First-principles data

r2SCAN+rVV10 run on metal–ferroelectric–metal stack (P4mm KNbO3 (001) film, TiN (001) electrodes, short-circuited), 17 cation planes thick, ending in KO, rock-salt TiN strained to fit the film, started as one domain, polarity named as it started, planes counted from the interface that the polarization points away from (remark: not checked against measurements; the electrode is strained by up to 6.0%; the film split into two opposed domains, so its polarization and field are only means) finished: Fermi-level density of states of cation layer 13 = 0.0091 per eV per cation, Fermi-level density of states of cation layer 14 = 0.58 per eV per cation, Fermi-level density of states of cation layer 15 = 0.0067 per eV per cation, Fermi-level density of states of cation layer 16 = 0.55 per eV per cation, Fermi-level density of states of cation layer 17 = 0.016 per eV per cation